Calculated properties

r2SCANh gives orthorhombic BeSiSb2 in Aem2 (remark: doubtful: it includes the strain energy of another functional's geometry) a relative energy E_rel (reference: I-42d ordering) of 29.15 meV/atom.
PET-OMat-S (machine-learned potential) predicts that rhombohedral cobalt metastannate in R-3 (uniaxially strained by -1% along [0001]) has a volume of 11.7 Å³/atom.
LAK gives Ti3MoAl2 in P4/mmm (at 4 GPa) a volume of 16.1 Å³/atom.
SevenNet-l3i5 (machine-learned potential) predicts that rhombohedral BaCdSn2O6 in R32 has a minimum optical phonon frequency ω_min at the Γ point (imaginary modes negative) of -106.5 cm^-1.